Task: estimate the HSE06 result for rhombohedral Y4PdCu2Zn (11-20) (space group R-3m, No. 166) (9.8 Å film).
Answer: work function Φ 3.30 eV

Q: What does r2SCAN give for a thin (11-20)-oriented layer of CaLa2P (about 8 Å thick (on the ordered crystal's own axes), with Mg for the outermost Ca)?
A: The work function Φ is 2.75 eV.

Task: estimate the PBEsol result for the (110) surface of LuZn2 (space group Imma) (7.3 Å film).
Answer: work function Φ 3.51 eV

Q: What does PBEsol give for the (11-20) surface of Hf2WTiC4 (space group R3m) (6.3 Å film)?
A: The work function Φ is 3.67 eV.